{"compound": "c-Si", "system": "complex of a N interstitial and a substitutional Ge dopant, total magnetic moment 1 μB for q = 0 and 0 μB for q = -1, metastable configuration at q = 0", "method": "HSE06 hybrid DFT", "remark": "other motions may carry the capture; such barriers missed their lab check, and real ones can be far lower", "nonradiative hole capture barrier in the Marcus approximation, charge state -1 before capture [eV]": 0.07}
{"compound": "C", "space_group": "Fd-3m, cubic", "system": "complex of a H interstitial and a substitutional Al dopant, total spin moment of 0 μB in the 0 charge state and 1 μB in the -1 charge state", "method": "HISS", "remark": "the pair isn't bound at some charges; other motions may carry the capture; one vibration describes it poorly; the carrier changes its orbital on the way; from an extrapolated curve; such barriers missed their lab check, and real ones can be far lower", "nonradiative hole capture barrier in the Marcus approximation, charge state -1 before capture [eV]": 0.43}
{"compound": "monoclinic HfO2", "space_group": "P21/c", "system": "C on O's site next to Sn on Hf's site, on the O site with 4 Hf neighbours at a mean 2.20 Å, net spin 1 μB at charge -1 and 0 μB at charge -2", "method": "HISS", "remark": "one charge is never the lowest (negative U); the host also self-traps holes; such barriers missed their lab check, and real ones can be far lower", "nonradiative hole capture barrier in the Marcus approximation, charge state -2 before capture [eV]": 1.69}
{"compound": "wurtzite AlN", "system": "O interstitial, total spin moment of 1 μB in the +1 charge state and 0 μB in the 0 charge state", "method": "HSE06 hybrid DFT", "remark": "the same atoms are lower as another defect; other motions may carry the capture; from an extrapolated curve; such barriers missed their lab check, and real ones can be far lower", "Marcus activation energy for electron capture by the defect in charge state +1 [eV]": 1.75}
{"compound": "beta-Ga2O3", "space_group": "C2/m", "system": "vacancy of Ga next to interstitial H, on the Ga site with 4 O neighbours at a mean 1.84 Å, net spin 1 μB at charge +1 and 2 μB at charge 0, in a metastable form at charge +1", "method": "HSE06 hybrid DFT", "remark": "may be a broken-symmetry spin state; one charge is never the lowest (negative U); the spin is unsure; the carrier's state changes on the way, so the curve is extrapolated; such barriers missed their lab check, and real ones can be far lower", "Marcus activation energy for electron capture by the defect in charge state +1 [eV]": 0.86}
{"compound": "anatase TiO2", "space_group": "I41/amd", "system": "Mn on Ti's site, net spin 2 μB at charge +1 and 3 μB at charge 0", "method": "HSE06 hybrid DFT", "remark": "the same atoms are lower as another defect; the spin is unsure; may be a broken-symmetry spin state; from an extrapolated curve; such barriers missed their lab check, and real ones can be far lower", "Marcus activation energy for electron capture by the defect in charge state +1 [eV]": 0.57}
{"compound": "4H-SiC", "space_group": "P63mc", "system": "S on C's site next to a vacancy of C, on the hexagonal site of C and the quasi-cubic site of C, net spin 1 μB at charge +3 and 0 μB at charge +2", "method": "HSE06 hybrid DFT", "remark": "the pair isn't bound at some charges; such barriers missed their lab check, and real ones can be far lower", "Marcus activation energy for electron capture by the defect in charge state +3 [eV]": 1.72, "classical hole capture barrier at charge +2 from the configuration coordinate diagram [eV]": 0.00, "nonradiative hole capture barrier in the Marcus approximation, charge state +2 before capture [eV]": 0.00}
{"compound": "monoclinic ZrO2", "system": "Pt on the Zr site, total magnetic moment 1 μB for q = -1 and 0 μB for q = -2, metastable configuration at q = -1", "method": "r2SCAN meta-GGA", "remark": "one charge is never the lowest (negative U); the carrier changes its orbital on the way; the host also self-traps holes; such barriers missed their lab check, and real ones can be far lower", "nonradiative hole capture barrier in the Marcus approximation, charge state -2 before capture [eV]": 0.13}
{"compound": "zinc-blende GaP", "space_group": "F-43m", "system": "interstitial Ga, net spin 1 μB at charge 0 and 0 μB at charge -1", "method": "HSE06 hybrid DFT", "remark": "one charge is never the lowest (negative U); other motions may carry the capture; the carrier moves to other atoms on the way, and a lower barrier may exist; such barriers missed their lab check, and real ones can be far lower", "nonradiative hole capture barrier in the Marcus approximation, charge state -1 before capture [eV]": 1.87}
{"compound": "bixbyite In2O3", "space_group": "Ia-3, cubic", "system": "Se on the O site, total spin moment of 0 μB in the +6 charge state and 1 μB in the +5 charge state", "method": "DD-r²SCAN", "remark": "it has rearranged away from the named sites; one charge is never the lowest (negative U); an unsure charge correction; one vibration describes it poorly; the host also self-traps holes; from an extrapolated curve; such barriers missed their lab check, and real ones can be far lower", "nonradiative hole capture barrier in the Marcus approximation, charge state +5 before capture [eV]": 0.10}
{"compound": "beta-Si3N4", "space_group": "P63/m", "system": "Si on N's site next to interstitial H, on the N site with 3 Si neighbours at a mean 1.74 Å, net spin 1 μB at charge +1 and 0 μB at charge 0", "method": "DD-r²SCAN", "remark": "one charge is never the lowest (negative U); such barriers missed their lab check, and real ones can be far lower", "Marcus activation energy for electron capture by the defect in charge state +1 [eV]": 2.45, "nonradiative hole capture barrier in the Marcus approximation, charge state 0 before capture [eV]": 0.04}
{"compound": "zinc-blende CdTe", "system": "Cr on the Cd site, total spin moment of 3 μB in the +1 charge state and 4 μB in the 0 charge state", "method": "r2SCAN meta-GGA", "remark": "such barriers missed their lab check, and real ones can be far lower", "Marcus activation energy for electron capture by the defect in charge state +1 [eV]": 0.98, "nonradiative hole capture barrier in the Marcus approximation, charge state 0 before capture [eV]": 0.00}
{"compound": "zinc-blende GaAs", "space_group": "F-43m, cubic", "system": "native As interstitial, total magnetic moment 0 μB for q = +1 and 1 μB for q = 0, metastable configuration at q = 0", "method": "HISS", "remark": "one vibration describes it poorly; from an extrapolated curve; such barriers missed their lab check, and real ones can be far lower", "Marcus activation energy for electron capture by the defect in charge state +1 [eV]": 0.02}
{"compound": "zinc-blende SiGe", "space_group": "F-43m", "system": "Sb on Si's site next to a vacancy of Si, an ordered alloy, net spin 1 μB at charge 0 and 2 μB at charge -1", "method": "DD-r²SCAN", "remark": "the same atoms are lower as another defect; the spin is unsure; such barriers missed their lab check, and real ones can be far lower", "Marcus activation energy for electron capture by the defect in charge state 0 [eV]": 0.78, "nonradiative hole capture barrier in the Marcus approximation, charge state -1 before capture [eV]": 0.32}
{"compound": "alpha-Al2O3", "space_group": "R-3c, rhombohedral", "system": "complex of a H interstitial and Hf on the Al site, total spin moment of 0 μB in the 0 charge state and 1 μB in the -1 charge state", "method": "DD-r²SCAN", "remark": "such barriers missed their lab check, and real ones can be far lower", "Marcus activation energy for electron capture by the defect in charge state 0 [eV]": 0.03}
{"compound": "HfZrO4", "space_group": "Pc", "system": "vacancy of Hf, net spin 1 μB at charge -3 and 0 μB at charge -4", "method": "r2SCAN meta-GGA", "remark": "one charge is never the lowest (negative U); the carrier changes its orbital on the way; the host also self-traps holes; such barriers missed their lab check, and real ones can be far lower", "nonradiative hole capture barrier in the Marcus approximation, charge state -4 before capture [eV]": 0.01}
{"compound": "rutile SnO2", "space_group": "P42/mnm", "system": "Mg on Sn's site, net spin 3 μB at charge +1 and 2 μB at charge 0", "method": "HISS", "remark": "the same atoms are lower as another defect; the spin is unsure; such barriers missed their lab check, and real ones can be far lower", "Marcus activation energy for electron capture by the defect in charge state +1 [eV]": 0.47, "classical hole capture barrier at charge 0 from the configuration coordinate diagram [eV]": 0.01, "nonradiative hole capture barrier in the Marcus approximation, charge state 0 before capture [eV]": 0.01}